r2SCAN meta-GGA gives LiO₃ in Fdd2 (remark: the magnetic order is undecided) a largest site-resolved magnetic moment of 0.31 μB, a Js of 0.00 T and a FM stabilisation energy against the most favourable competing order of 0.0 meV per magnetic atom.

r2SCAN meta-GGA gives TiMnSn in P4/nmm a largest site-resolved magnetic moment of 3.71 μB, a Js of 0.61 T, a magnitude of the spin polarization at the Fermi level of 69 % and a FM stabilisation energy against the most favourable competing order of 8.4 meV per magnetic atom.

r2SCAN+U gives weberite Na₂NiCrF₇ (remark: the magnetic order is undecided) a largest site-resolved magnetic moment of 2.40 μB, a Js of 0.09 T and a FM stabilisation energy against the most favourable competing order of -5 meV per magnetic atom.

r2SCAN+rVV10 predicts that MnSeI in Pmmn has a largest site-resolved magnetic moment of 3.96 μB, a Js of 0.56 T, a magnitude of the spin polarization at the Fermi level of 100 % and a FM stabilisation energy against the most favourable competing order of 11 meV per magnetic atom.